DFT results

crystal & system & functional & Al-C bond distance (bond that forms during the reaction) [Å] & Mayer bond order of the Al–C bond formed in the reaction \\
\hline
product-side complex on the gas-phase ligand-exchange pathway from WH(CH3)5 + AlH3 to WH2(CH3)4 + AlH2(CH3) & singlet & ωB97X-D3(BJ) & 1.95 & 1.11 \\
the transition state of the gas-phase ligand exchange Ir(CH2CHCHCH2)Cp + Al(CH3)3 → Ir(CH2CHCHCH2)(CH3) + Al(CH3)2Cp & singlet path, step 2 of 2 & ωB97X-D3(BJ) & 2.16 & 0.95 \\